Simulation summary

Formula  Symmetry  Case  Method  Result  experiment
olivine-type Ca₂GeS₄  -  -  r2SCAN+rVV10  mass density 2.66 g/cc; energy relative to the most stable decomposition products -21 meV/atom; cohesive energy 4.58 eV/atom  density = 2.58 g/cm³ (orthorhombic)
Sr₉Cu₂Zn₄O₁₄  C2/m  -  HSE06, on the structure from r2SCAN, of the electrons alone, at long wavelengths  birefringence Δn calculated with HSE06 0.040; index of refraction calculated with HSE06 1.898  -
Ti₅SiSb₂  I4/mcm  -  r2SCAN  magnetic moment 0.00 μ_B/atom  -
low-temperature monoclinic bismuth orthophosphate  -  element: O, site: O3  BSE on r2SCAN  E_CBM − E_peak for the first O K-edge XANES peak (BSE) 0.4 eV; O K-edge linear dichroism 2.74 Mb  -
strontium pyroantimonate  Imma  -  QSGW  lowest direct quasiparticle bandgap at the QSGW level 5.62 eV  -
SrRh2Al10  Cmcm  -  r2SCAN  elastic shear modulus 77 GPa; tensile modulus 188 GPa  -
rutile GeO2  P42/mnm  -  a photodiode's simulation (drift-diffusion, with HSE06's gap and carriers and r2SCAN+rVV10's spectrum)  η × f_3dB 0.00 GHz; QE at 980 nm 0.00 %  -
Bi₂₄O₃₃(AsO₄)₂  P222  -  HSE06  computed E_gap 2.77 eV  -
lanthanum orthoarsenate  I4₁/amd  -  r2SCAN+rVV10  elastic shear modulus 36 GPa; tensile modulus 99 GPa  -
In₂C₄As₂N₂H₁₆S₇  C2/c  -  the Bethe-Salpeter equation (on r2SCAN's bands)  BSE-calculated electron–hole binding energy of the lowest-lying spin-singlet exciton 0.898 eV; singlet–triplet exchange splitting of the lowest exciton 397.4 meV; energy of the first non-dark singlet exciton relative to the lowest singlet 41 meV  -
Y₃SbO₇  Cmcm  -  MPB, on r2SCAN with the gap of HSE06  shortest wavelength with anomalous dispersion in a waveguide 566 nm  -
Mg₃Pd₄Bi  R-3m  -  PBEsol  magnetic moment 0.00 μ_B/atom  -